{"formula": "ordered Hf0.5Zr1.5C", "sg": "#166", "xc": "r2SCAN+rVV10", "total magnetic moment per atom [μB/atom]": 0.00}
{"formula": "pyrochlore Ce2Zr2O7", "xc": "r2SCAN meta-GGA", "remark": "the magnetic order is undecided", "total magnetic moment per atom [μB/atom]": 0.18}
{"formula": "FeZr7O16", "sg": "#1", "xc": "r2SCAN meta-GGA", "total magnetic moment per atom [μB/atom]": 0.00}
{"formula": "Ce2Ga3Sn3", "sg": "Pmmm", "xc": "r2SCAN meta-GGA", "total magnetic moment per atom [μB/atom]": 0.00}